Computed values

Calculations on a tantalum-for-hafnium substitution in ferroelectric orthorhombic hafnium dioxide (in its lowest form at each charge) with DD-r2SCAN (remark: the supercell may bias an open shell's anisotropy; not checked against measurements) yield a dE_f/dε for biaxial strain in the (001) plane, tension positive, q = 0 of 39 meV/% and a strain derivative of the defect formation energy under uniaxial tension along [100], charge state 0 of 5 meV/%.

Calculations on molybdenum at an interstitial site in α-aluminium oxide (space group R-3c) (in its lowest form at each charge) with HSE06 (remark: the supercell may bias an open shell's anisotropy; not checked against measurements) yield a dE_f/dε_∥ ((001) biaxial strain, tension positive, charge state +1, EF = E_VBM) of -331 meV/%, a minimum ∂E_form/∂ε over orientations, uniaxial tension along [100] with lateral relaxation, charge state +1, Fermi level at Ev of -128 meV/% and a strain coefficient of the formation energy (tension positive) for uniaxial loading along [100] with free lateral relaxation, most positive over orientations, charge +1, Fermi level at EV of -106 meV/%.